an interstitial N2 molecule in amorphous In-Ga-Zn oxide (In:Ga:Zn = 1:4:1), at a site beside a void where it rests at charge 0 as an N2 molecule, with N bonded to no metal, and N bonded to no metal, Fermi level at the conduction band minimum, against N2 gas
functional: HSE06 (relaxed in HSE06)
remark: a learned potential made the glass; not checked against measurements; without dispersion; one site in one model
formation energy (charge 0): 2.00 eV

interstitial O in non-crystalline In-Zn oxide of metal ratio In:Zn = 5:1, at a site where it relaxes in charge state 0 to a peroxide ion, with O–In bonds of 2.12 and 2.19 Å on one O and 2.18 and 2.42 Å on the other
functional: HISS
remark: a learned potential made the glass; not checked against measurements, and a related check on crystals missed; a single hole may be bound too weakly; one site in one model
transition level below conduction band (0/-1): -0.13 eV
transition level below conduction band (-1/-2): 1.27 eV
transition level above valence band (0/-1): 3.00 eV
transition level above valence band (-1/-2): 1.60 eV

Si substituting for Al at the Σ11 (113)[1-10] symmetric tilt grain boundary in L12 Al3Sc, solute concentration per unit boundary area: 1.81 nm⁻²
functional: r2SCAN + Landauer transport
remark: this method missed its lab check on pure metals' clean boundaries; may not be converged
specific resistance added to the clean boundary's: -0.010 fΩ m²
specific resistance: 1.73 fΩ m²
mean electron reflection probability: 49.7 %
Landauer conductance per area: 0.2877 ×10¹⁵ S/m²

layered hexagonal (held flat) AlN with Ga on 33.3% of the cation sites, stress-free, one quasi-random Al32Ga16N48 cell
functional: HSE06 on r2SCAN+rVV10 geometries
remark: not checked against measurements
energy relative to the wurtzite phase: 346.9 meV per formula unit

Pt on Mo's site in free-standing monolayer 2H-MoS2
functional: dielectric-dependent range-separated hybrid r2SCAN
remark: such values missed their lab check
transition level above valence band (0/-1): 1.92 eV
transition level below conduction band (0/-1): 0.84 eV
transition level relative to the vacuum level (0/-1): -4.74 eV
transition level above valence band (-1/-2): 2.85 eV
transition level below conduction band (-1/-2): -0.10 eV
transition level relative to the vacuum level (-1/-2): -3.80 eV

gas-phase reaction Nb(OiPr)5 + NH3 → Nb(NH2)(OiPr)4 + iPrOH
functional: transition-state theory on PBE0-D3(BJ)
remark: not checked against measurements; the saddle lies below the separated products; the barrier from the reactants' complex may be much higher
log10 of the rate per molecule in s⁻¹ under 100 Pa of the co-reactant (200 °C): -0.6
log10 of the rate per molecule in s⁻¹ under 100 Pa of the co-reactant (300 °C): -0.3
log10 of the rate per molecule in s⁻¹ under 100 Pa of the co-reactant (400 °C): 0.0

amorphous In-Ga-Zn-O (In:Ga:Zn = 1:3:2), O atom (bonded to 2 In and 2 Ga; to 1 In and 2 Ga without the defect; 3.92 Å from the defect) at an O vacancy holding one H (charge +1; as H on metal; the missing O was bonded to 3 Ga; nearest metals Ga at 1.7 Å, Ga at 2.0 Å, Ga at 2.2 Å, Ga at 3.5 Å and Ga at 3.5 Å)
functional: r²SCAN
remark: not checked against measurements; a learned potential made the glass; without the cell's charged background, about 0.2 eV higher per unit of positive charge; with the core hole its sign may differ
initial-state O 1s binding-energy shift (relative to its element's mean in the defect-free film): 0.12 eV
initial-state O 1s binding-energy shift (relative to the same atom without the defect): 0.28 eV

(Ca, Ta)-codoped w-AlN with Ca on 8.33% and Ta on 4.17% of cation sites, σ = 0, single SQS configuration, Al42Ca4Ta2N48
functional: r²SCAN
static permittivity perpendicular to c (at fixed strain): 8.55
static permittivity along c (at fixed strain): 10.24